[DFT-r2SCAN] CaPtAl4Ge2 (space group R-3m): incompressibility = 79 GPa
[r2SCAN+rVV10] HgZnSe2 (space group Pmn2_1): incompressibility = 59 GPa
[r2SCAN+U] NiCo(PO4)2 (space group P21/m): incompressibility = 70 GPa
[DFT-r2SCAN] Sc2AuS (space group Cmcm): incompressibility = 106 GPa
[DFT-r2SCAN] Sr5InAl5 (space group P-6m2): incompressibility = 36 GPa
[DFT-r2SCAN] Pd8Al2S (space group C2/m): incompressibility = 157 GPa
[r2SCAN+rVV10] hafnium triselenide (space group P2_1/m): incompressibility = 39 GPa
[DFT-r2SCAN] LaSc2O2N (space group P-3m1): incompressibility = 170 GPa
[r2SCAN+rVV10] Ca9Sb3N2 (space group P-3m1): incompressibility = 51 GPa
[r2SCAN+rVV10] Ba2La2Sb2O (space group I4/mmm): incompressibility = 50 GPa
[r2SCAN+rVV10] Na2HPO3·5H2O (space group Pmn2_1): incompressibility = 33 GPa
[DFT-r2SCAN] Rh2InAl (space group P4/mmm): incompressibility = 189 GPa
[r2SCAN+rVV10] Ag2SiTe3 (space group P2_1/c): incompressibility = 35 GPa
[DFT-r2SCAN] Cs2RhAgH6 (space group P-3m1): incompressibility = 21 GPa
[DFT-r2SCAN] KYb(BH4)4 (space group C2/c): incompressibility = 6 GPa
[DFT-r2SCAN] Cr2Pd9Cu (space group P4/mmm): incompressibility = 171 GPa